Task: estimate the HSE result for the (101) surface plane of tetragonal CaTaGe (space group P4/nmm) (10.8 Å film) (remark: doubtful: it includes the strain energy of another functional's geometry).
Answer: γ_surf 1.72 J m-2

Q: What does HSE give for a (100)-oriented slab of ZrAuCu (about 8 Å thick, with Ti for the outermost Au)?
A: The density of states N(E) averaged over approximately EF ± 0.2 eV is 0.369 states/eV per atom, the spin polarization ratio near the Fermi energy is 43.20 % and the maximum spin magnetic moment on a single atom is 1.548 Bohr magnetons.

Q: What does HSE give for a neutral Sr vacancy in SrPt3Si2 (space group P63/mmc) (36-atom cell) (remark: doubtful)?
A: The density of states N(E) averaged over approximately EF ± 0.4 eV is 0.370 states/eV per atom.

Task: estimate the r²SCAN result for a neutral Sc vacancy in Sc3GaO (space group P63/mmc) (30-atom cell).
Answer: mean outward displacement of first-shell atoms from the defect site 0.098 Å and maximum host-atom displacement Δr_max 0.150 Å

Task: estimate the MS0 result for tetragonal Ti4Pd4Zn (space group I4/mmm).
Answer: calculated band gap 0.00 eV

Task: estimate the HSE result for the (110) surface plane of cubic MgScRhZn (space group F-43m) (6.8 Å film).
Answer: electron work function 3.95 eV

Task: estimate the LDA result for a neutral Zr(Ti) center in orthorhombic ZrTiAs2Te2 (space group Imm2) (30-atom cell, from the pure elements) (remark: doubtful: it includes the strain energy of another functional's geometry).
Answer: formation energy E_f -0.73 eV

Task: estimate the HSE result for a Re(Si) center (site 2 of 3) in moissanite-6H (SiC) (1 in 24).
Answer: calculated maximum bandgap in the neighbourhood of the Fermi energy 1.433 eV and calculated E_gap (HOMO-LUMO) 0.000 eV
Experiment gives undoped SiC (6H, P63mc) a band gap of 3.02 eV (indirect).